First-principles data

Calculations on MgCd2Se3 (space group C2) with DFT (r2SCAN) yield a density ρ of 5.416 g/cc, a nearest-neighbor distance averaged over all atoms of 2.640 Å, a unit-cell parameter a of 21.01 Å, a unit cell dimension b of 4.164 Å, a length of lattice vector c of 7.258 Å and a conventional unit cell angle β of 110.2 deg.
With DFT-PBEsol, we obtain for Co6PdPtNi (space group Cm) a N(E) within ~0.4 eV of EF of 1.104 states/eV per atom, an electron spin polarization in an energy window around EF of -59.66 %, a largest atomic spin magnetic moment of 1.726 Bohr magnetons and an alloy formation enthalpy from the C2/m parent compounds Co6Pt2Ni and Co6Pd2Ni of -1.079 meV per atom.
Calculations on a neutral Te vacancy (V(Te)) (site 4 of 4) in Cu3Ga3Se2Te4 (space group Cc) (24-atom cell, from the pure elements) with DFT (r2SCAN) yield a ΔEf of 2.42 eV.
With r²SCAN+D4, we obtain for a neutral O interstitial defect (O(i)) in SrAu4ZnIn (space group I-4m2) (28-atom cell) a N(E) within ~0.4 eV of EF of 0.281 states/eV per atom.
Calculations on a Ti atom occupying a Sc lattice site (Ti(Sc)) in ScCu2InO4 (space group C2/m) (1 in 4) with HISS yield a theoretical E_gap (HOMO-LUMO) of 2.945 eV, a total spin moment per cell of 1 Bohr magnetons and a largest atomic spin magnetic moment of 0.799 Bohr magnetons.
With DFT (r2SCAN), we obtain for the (10-10) surface of Ni5Si (space group P-62m) (7.3 Å film) a nearest-neighbor distance averaged over all atoms of 2.367 Å, a height difference between the highest and lowest nuclei in the film of 5.995 Å and a smallest interatomic separation of 2.337 Å.
Calculations on a neutral S vacancy (V(S)) (next to 5 Cd and 1 Sn) in Cd3SnS4 (space group P4/mmm) (32-atom cell, from the pure elements) with DFT (LDA) (remark: doubtful: it includes the strain energy of another functional's geometry) yield a ΔEf of 2.61 eV.
With rev-vdW-DF2, we obtain for a (010)-oriented HfPdSi surface (space group P2_1/m) (5.8 Å film) a N(E) within ~0.2 eV of EF of 0.566 states/eV per atom.